DFT results

PET-OMat-S (machine-learned potential) gives Al substituting for Zn (8-fold site) in Sc5CoZn4 (space group P4/mmm) (1 in 16) a substitutional energy of -0.14 eV. DFT (LDA) predicts that the (110) surface of MgRuGa (space group I4mm) (6.7 Å film) has a calculated band gap of 0.00 eV. DFT-PBEsol predicts that the (112̄0) face of K₂CuCoH₆ (space group P3̄m1) (8.3 Å thick film) has an electron affinity of 2.47 eV. DFT-PBEsol predicts that S substituting for C in Ti2AlC MAX phase (space group P63/mmc) (1 in 8) has a near-Fermi-level density of states (DOS, window half-width ≈ 0.4 eV) of 0.433 states/eV per atom.